[HSE06] AlN (aluminum nitride), (Sc_Al + Sc_Al) complex, in its lowest form at each charge (remark: its two charges lie on unlike sites or axes; not checked against measurements): ε(0/-) − Ev = 5.21 eV, pressure coefficient of ε(0/-1) − EV = 16 meV/GPa, d[EC − ε(0/-1)]/dP = 27 meV/GPa
[rev-vdW-DF2] the reaction CH2NCCH* → CHCN* + CH2* on Al/Cu-terminated θ-CuAl2(101) (remark: this method missed its lab check): reaction barrier measured from the adsorbed reactant = 1.07 eV, ETS relative to the gas-phase reactant = -1.53 eV
[rev-vdW-DF2] Ru(Me-amd)2(CO)2 adsorbed on Ru(10-15) precovered with 5.9 NH per nm², 1.69 nm² cell, Me-amd: N,N'-dimethylacetamidinate (remark: this method missed its lab check on clean surfaces; the layer rearranges into a higher form than its reference, and a lower one may exist; the search may have missed a lower arrangement of the layer): adsorption energy (negative values indicate binding) = -2.89 eV
[rev-vdW-DF2] reaction Co(EtCp)2* → Co(cyclo[C(CHCH3)CHCHCHCH])(EtCp)* + H* on Si-terminated CoSi2(111) precovered with 4.0 CH3 per nm², 1.49 nm² cell (remark: this method missed its lab check on clean surfaces' barriers; any barrier to entering the layer is left out): ETS relative to the gas-phase reactant = -0.13 eV
[r²SCAN+rVV10] GeSe2 in non-crystalline form, one CH4 molecule, at one cell's bottleneck, centred 1.84 Å from the nearest atom of the undisturbed glass, closest contact H to Se 2.52 Å (remark: not checked against measurements; a learned potential made the glass; the gas only turns or shifts at the saddle; the barrier is only a lower bound for its path; a lower path may be missing; counted from a lower form of the glass): energy barrier for diffusion along the easiest path through the glass (highest point minus lowest-energy site) = 1.23 eV
[r2SCAN] amorphous In-Ga-O with In:Ga = 1:1, O atom (bonded to 1 In and 2 Ga; 4.00 Å from the defect) at interstitial H (charge +1; as a hydroxyl; nearest metals Ga at 2.5 Å, In at 2.6 Å, Ga at 2.6 Å, Ga at 2.7 Å and In at 2.8 Å) (remark: such values missed their lab check; a learned potential made the glass; includes a lasting rearrangement of the glass): ¹⁷O quadrupole coupling constant (C_Q) = 5.36 MHz, asymmetry ηQ of the quadrupole coupling tensor = 0.28
[optB86b-vdW] antiparallel bilayer of GaSe-type AlS on GaS in AbbA CbbC stacking, sites lettered from the bottom, anions in capitals, strained to a common lattice (remark: not checked against measurements): energy relative to AbbA BaaB stacking = 0.85 meV per unit cell, interlayer separation measured between the facing planes of atoms = 3.148 Å, electrostatic potential step Δφ across the slab (vacuum above minus below) = 42.4 mV, wavenumber of the rigid-layer shear mode = 18.3 cm⁻¹, layer-breathing mode (LBM) frequency for rigid layers = 34.6 cm⁻¹
[harmonic transition-state theory on rev-vdW-DF2] dissociation of adsorbed BCl into adsorbed B and Cl on Rh(100) (remark: this method missed its lab check on barriers; the saddle has no imaginary mode on a rigid slab): log10 kf(200 °C) in s⁻¹ = 9.6, log10 kf(300 °C) in s⁻¹ = 10.1, log10 kf(400 °C) in s⁻¹ = 10.4, log₁₀(k_−1/s⁻¹), reverse step, per site with θ = 1 for each reacting adsorbate, T = 300 °C = 4.3
[CCSD(T)//ωB97X-D3(BJ)] gas-phase dissociative ionization e⁻ + GeMe3(NCO) → GeMe3⁺ + NCO + 2 e⁻ (remark: not checked against measurements): 0 K thermochemical threshold energy = 10.95 eV
[r²SCAN molecular dynamics] Ge(100)-(2×1), with one OH and one H on each dimer, and every OH on the same side of the row, recoil ejection of H from the surface, kick along the outward normal to the H atom, which has 1 H-O bond to the surface and is outermost, 1.28 nm² cell at 0 K (remark: this method missed its lab check on differences between elements' cohesive energies; from the kinematics of one elastic head-on hit from behind, so not a sputtering threshold): He ion energy at which the maximum energy transfer equals the threshold recoil energy = 8.58 eV, Ne ion energy at which the maximum energy transfer equals the threshold recoil energy = 30.4 eV, Ar ion energy at which the maximum energy transfer equals the threshold recoil energy = 57.4 eV, Kr ion energy at which the maximum energy transfer equals the threshold recoil energy = 117 eV, Xe ion energy at which the maximum energy transfer equals the threshold recoil energy = 182 eV, lowest primary electron energy able to impart the threshold recoil = 2.53 keV
[HSE06-D3(BJ)//r²SCAN+rVV10] clean (111) surface of CuO, reaction Cu* + 2 Hacnac(g) → Cu vacancy holding 2 H + Cu(acnac)2(g) (acnac = 4-iminopent-2-en-2-olate) at a top Cu atom (originally bonded to 3 O), 1.39 nm² cell (remark: r2SCAN+rVV10 missed its lab check on which materials etch; another spin state is close in energy; r2SCAN+rVV10 distorts this crystal's cell): overall reaction energy per atom removed = -0.74 eV
[r²SCAN on r²SCAN+rVV10 geometries] Mo(110) with one threefold-site O atom per two top-layer Mo atoms (2×1 periodicity), O atom (in ClMoO2; bonded to Mo, and to Mo of the surface) of the adsorbed product of the step MoO2Cl2 → MoO2Cl* + Cl*, coverage 0.89 per nm² (remark: the product may have lower forms): initial-state Bader charge of O (no core hole) = -0.92 e, Bader charge on core-ionised O, counting the hole's positive charge = -0.66 e, adsorbate Bader electron gain in the core-hole state (overstates charge transfer) = 0.85
[LAK on r²SCAN geometries] Si3Ge (P-4m2) with B on 1.04% of the Si sites (3.8×10²⁰ cm⁻³), ordered alloy, periodic array of neutral dopants, site beside 4 Si, at the undoped r2SCAN lattice, site symmetry -42m, no spin-orbit coupling (remark: not checked against measurements; another form is close in energy, and other methods may prefer it): free-hole-to-acceptor ratio p/NA = 1
[LC-ωPBE-D3(BJ)/SMD//B3LYP-D4] aqueous reaction H4F2N2Si2 (SMILES F[Si]1(F)N[SiH2]N1) + H3PO4 → SiF2(NHSiH2NH2)(OP(O)(OH)2), undissociated molecules at 1 mol/L in pure water, no explicit solvent (remark: checked against only a few measurements): reaction free energy at 25 °C = -116.6 kJ mol⁻¹
[one-shot HSE06 on r²SCAN+rVV10 orbitals and geometries] vacuum-separated ZrO2 (001) slab containing 6 cation layers and constructed from the monoclinic structure (space group P21/c), 2×1 cell, bare, doped with 1 Ce for Zr per 54 Å² cell, dopants in the second cation layer (remark: the same calculation in r2SCAN+rVV10 missed its lab check): energy change on moving Ce from the film's middle to the site, negative if favorable = -0.365 eV per Ce
[harmonic transition-state theory on r²SCAN+rVV10//rev-vdW-DF2] Zn(C2H5)2* dissociation into Zn(C2H5)* and C2H5* on Cl-precovered Ir(111) (6.8 Cl/nm²), 1.03 nm² cell (remark: the same calculation in rev-vdW-DF2 missed its lab check on clean surfaces' barriers; the saddle is mainly another motion than the bond's breaking; may be too fast, as any rise to the separated fragments isn't counted): log10 of the reactive sticking coefficient at 300 °C, neglecting site blocking by the layer = 0.0
[ωB97M-V//ωB97X-D3(BJ)] reaction Cr(CO)4(N2)⁺(g) → Cr(CO)4(g) + N2⁺(g) (remark: not checked against measurements; far from the other functionals; the double hybrid and the other functionals disagree; a ground state's spin is unsure): ΔE of dissociation at 0 K = 9.83 eV
[DD-r²SCAN] zinc-blende GaAs [F-43m], Mg on Ga's site next to N on As's site, in its lowest form at each charge: P_min (q = -1, EF at VBM), lowest principal value of the elastic dipole tensor Pij (P > 0 for expansion) = -12.0 eV, intermediate principal value of the elastic dipole tensor (positive = expansive) for charge state -1, Fermi level at the VBM = -12.0 eV, largest principal elastic dipole component, q = -1, Fermi level referenced to and set at the VBM (positive sign for lattice dilation) = -9.0 eV
[DD-PBE0 on HSE06 geometries] 4H-silicon carbide, Re_Si, 4H polytype, charge +2, spin 1/2, on the quasi-cubic site of Si, about C1 symmetry, nucleus: Si with 4 C at 1.86 to 1.92 Å, 3.11 Å from the atom with the most spin, mean of 3 alike (remark: the isotropic part lacks core polarization): ²⁹Si isotropic hyperfine coupling constant = -50.1 MHz, anisotropic ²⁹Si hyperfine constant b (A∥ = a + 2b) = -4.41 MHz
[r2SCAN] Ru2Al3 [I4/mmm], Os2Al3-type structure, in shear on (010) along [100], other stresses relaxed: strain energy at 21% shear strain = 230.0 meV per atom
[r²SCAN+rVV10] α-cristobalite SiO2(101) with 4.9 single silanols per nm², band of the O-H stretch of weakly hydrogen-bonded OH bonded to Si (the lower in wavenumber of 2 such; 2 modes per cell) at the reacting site before the step O-H* + SiPh(OMe)3 → O-SiPh(OMe)2* + MeOH, 1.6 nm² cell: ⟨d⟩ of the stretching bonds = 0.968 Å, bond-projected interatomic force constant in Cartesian coordinates = 47.1 eV/Å², H···O hydrogen bond distance = 2.30 Å
[G0W0@ωB97X-D3(BJ)//ωB97X-D3(BJ)] gaseous GeMe3(vinyl), name: trimethyl(vinyl)germane (remark: not checked against measurements): negative of the energy of occupied level 11 relative to vacuum, counted from the highest, degenerate levels grouped = 22.0 eV, negative of the energy of occupied level 12 relative to vacuum, counted from the highest, degenerate levels grouped = 22.8 eV, negative of the energy of occupied level 13 relative to vacuum, counted from the highest, degenerate levels grouped = 24.0 eV
[PBEsol ΔSCF on r²SCAN geometries] monoclinic HfO2 [P21/c], La on Hf's site next to interstitial F, charge -2, atom: Hf with 7 O at 2.00 to 2.32 Å and 1 F at 2.24 Å, 2.2 Å from the defect (remark: such values missed their lab check, which had only other elements; the frozen core may make Hf's shifts 10 to 20% too large): change in hafnium 4f binding energy from its perfect-crystal value = -0.39 eV
[CCSD(T)//ωB97X-D3(BJ)] gas-phase dissociative ionization e⁻ + PH(NEtMe)2 → PH(NEtMe)⁺ + NEtMe + 2 e⁻ (remark: not checked against measurements): 0 K thermochemical threshold energy = 9.41 eV
[r²SCAN+rVV10] perovskite-type SrZrO3 co-doped on the Zr sublattice with 1 In and 1 Nb per 8 formula units, lowest arrangement found, stress-free, space group P-1 (remark: not checked against measurements): average distance from Sr to its bonded neighbors = 2.671 Å, smallest nearest-neighbor distance around Sr = 2.478 Å, effective coordination number (ECN) of strontium = 7.9, largest deviation of Sr from its ideal lattice site = 0.22 Å, average distance from Zr to its bonded neighbors = 2.094 Å, smallest nearest-neighbor distance around Zr = 2.057 Å
[LAK on r²SCAN geometries] amorphous indium gallium zinc oxide with an atomic ratio of In:Ga:Zn = 3:1:2, Zn atom (bonded to 4 O; 3.74 Å from the defect) at interstitial H (charge -1; as a hydroxyl; nearest metals Ga at 2.3 Å, Zn at 2.5 Å, In at 2.6 Å, In at 2.8 Å and Zn at 2.8 Å) (remark: such values missed their lab check; a learned potential made the glass; it may ionize in a larger cell; metals trap two of the electrons, and in HSE06 such forms are almost never as stable as charge +1; the sign means little, as η is near 1): C_Q (e²qQ/h) of ⁶⁷Zn = 22.6 MHz
[RPBE//r²SCAN+rVV10] SnF4 surface with (001) orientation, reaction Sn(NH2)* + F* + NH3(g) → Sn(NH2)2* + HF(g) at a top Sn atom (originally bonded to 6 F), 1.65 nm² cell (remark: not checked against measurements): reaction energy ΔE for taking up the ligand = -0.23 eV
[a mean-field microkinetic model on optB88-vdW//rev-vdW-DF2 (worse than guessing on published processes)] Pt(acac)2/purge/O2/purge/NH3/purge recipe for thermal ALD of Pt on Pt(111), doses: 10 Pa for 2 s then 100 Pa for 10 s then 100 Pa for 10 s, with 5 s purges, acac: acetylacetonate (remark: this model missed its lab check; the model has no sink for the precursor's carbon, so any that stays limits growth; unlimited, CVD-like growth from an endless supply of gas, with solid C favoured): net Pt loading per cycle at T = 400 °C = 4.4 atoms/nm²
[r²SCAN with semicore states] amorphous Ga-Zn-O with Ga:Zn = 1:1, Ga atom (bonded to 4 O at 1.81 to 1.90 Å) (the lower in coupling of 2 such), defect-free, quenched sample 4 (remark: such values missed their lab check; a learned potential made the glass): NQCC C_Q for Ga-71 = 16.4 MHz
[ωB97M-V/SMD//B3LYP-D4] silicon nitride wet-etch step in which water, aided by NH3, cleaves the Si-N bond of the model cluster Si(NHSiH3)(OH)2-NHSiH3 in aqueous solution, 3 further explicit waters, etchant at 1 mol/L, associative path (remark: this method missed its lab check): electronic energy of the product complex relative to the isolated reactants = -73.6 kJ mol⁻¹
[PBEsol on HSE06 geometries] zinc-blende GaP [F-43m], O on P's site next to S on P's site, charge +1, spin 1/2, about Cs symmetry, nucleus: Ga with 2 P at 2.37 Å and 1 S at 2.46 Å, with the most spin (remark: this charge is never the stable one): spin-up minus spin-down electron count in the atom's Voronoi cell = 0.352 electrons
[CCSD(T) with a fixed core hole on r²SCAN+rVV10 geometries] gaseous nitric acid (HNO3), O atom (bonded to N; one of 2 alike), isolated molecule: O 1s core-level shift with respect to O bound to 2 H atoms in gaseous H2O = 0.63 eV